First-principles data

formula	symmetry	system	theory	remark	result
HgCdSSe	R3m, no. 160	tellurium substitutional on selenium, substituted fraction x = 1/7	PBE	-	calculated energy separation between the highest filled and lowest empty states 0.000 eV
SrB₆	Pm-3m, no. 221	lanthanum substitutional on strontium, substituted fraction x = 1/8	PBEsol	-	calculated energy separation between the highest filled and lowest empty states 0.000 eV
BC8 Si	-	substitutional arsenic impurity, substituted fraction x = 1/32	MS2	-	calculated energy separation between the highest filled and lowest empty states 0.000 eV
Ga₆N₅P	Cm, no. 8	neutral nitrogen vacancy (site 2 of 5), 24-site supercell	LDA	-	calculated energy separation between the highest filled and lowest empty states 0.000 eV
FeTaSb	I-4m2, no. 119	neutral antimony vacancy, -0.5% biaxial strain in the (001) plane of the ordered structure, 24-atom supercell	PBEsol	-	calculated energy separation between the highest filled and lowest empty states 0.000 eV
WMoS3Te	P3m1	As substituting for Te (next to 3 W), 16.7% As	PBE	-	calculated energy separation between the highest filled and lowest empty states 0.000 eV
CoScLiH₅	P4/nmm, no. 129	titanium substitutional on scandium, substituted fraction x = 1/4	PBE	doubtful: the moment doesn't fit the electron count, so bands are partly filled on this k-mesh	calculated energy separation between the highest filled and lowest empty states 0.000 eV
Sn₂Hf₂S₇Te	Cm, no. 8	-	BLYP	-	calculated energy separation between the highest filled and lowest empty states 0.000 eV
InN	F-43m, no. 216	cadmium substitutional on indium, substituted fraction x = 1/16	LDA	-	calculated energy separation between the highest filled and lowest empty states 0.000 eV
AlGaMg₃O₆	R3m, no. 160	fluorine substitutional on oxygen (site 4 of 6), substituted fraction x = 1/24	PBE	-	calculated energy separation between the highest filled and lowest empty states 0.000 eV
SnPbSe₂	P4/nmm, no. 129	neutral tin antisite on the lead site, 32-site supercell	LDA	-	calculated energy separation between the highest filled and lowest empty states 0.053 eV
AlIn₃P₃As	P3m1, no. 156	silicon substitutional on phosphorus (next to 1 Al and 3 In), x_Si = 16.7%	HSEsol	-	calculated energy separation between the highest filled and lowest empty states 0.000 eV
Sn3GeSi2	P3m1	neutral Sn vacancy (next to 3 Ge and 1 Sn), 24-atom cell	revTPSS	-	calculated energy separation between the highest filled and lowest empty states 0.000 eV
Sb₂Te₃	R-3m, no. 166	neutral tellurium vacancy (6-fold site), 35-site supercell	LDA	-	calculated energy separation between the highest filled and lowest empty states 0.000 eV
AlIn₂Sb₃	P3m1, no. 156	lead substitutional on aluminum, substituted fraction x = 1/4	PBEsol	-	calculated energy separation between the highest filled and lowest empty states 0.000 eV
NiAs2O4	P42/mbc	neutral O vacancy (next to 2 As and 1 Ni), 28-atom cell	WC	-	calculated energy separation between the highest filled and lowest empty states 0.065 eV
Al₆As₅Sb	P3m1, no. 156	germanium substitutional on arsenic (site 2 of 5), x_Ge = 20%	RPBE	-	calculated energy separation between the highest filled and lowest empty states 0.000 eV
Hf₃SSe₅	P3m1, no. 156	neutral sulfur vacancy, 36-site supercell	HSE06	doubtful: the moment doesn't fit the electron count, so bands are partly filled on this k-mesh	calculated energy separation between the highest filled and lowest empty states 0.000 eV; total spin moment m_s of the cell 1.5 μ_B; largest local spin magnetic moment μ_spin 0.196 μ_B
GaInS₃	R32, no. 155	-	PBE0@PBE	doubtful	calculated energy separation between the highest filled and lowest empty states 1.827 eV
ZnMgO₂	Cm, no. 8	nitrogen substitutional on oxygen (site 5 of 6), x_N = 8.33%	PBE0@PBE	-	calculated energy separation between the highest filled and lowest empty states 2.569 eV; total spin moment m_s of the cell 1 μ_B; largest local spin magnetic moment μ_spin 0.255 μ_B
Al₅InAs₆	P1, no. 1	neutral arsenic vacancy (site 6 of 6), 24-site supercell	r²SCAN	-	calculated energy separation between the highest filled and lowest empty states 0.000 eV
MgGeN₂	R3m, no. 160	carbon substitutional on nitrogen (next to 1 Ge), substituted fraction x = 1/32	LDA	doubtful: the moment doesn't fit the electron count, so bands are partly filled on this k-mesh	calculated energy separation between the highest filled and lowest empty states 0.000 eV
GaAl₅P₂As₃Sb	Cm, no. 8	zinc substitutional on aluminum (next to 1 As, 1 P and 2 Sb), x_Zn = 10%	WC	-	calculated energy separation between the highest filled and lowest empty states 0.000 eV
PbCdSeTe	R3m	Sb substituting for Se, 1 in 7	LDA	-	calculated energy separation between the highest filled and lowest empty states 0.000 eV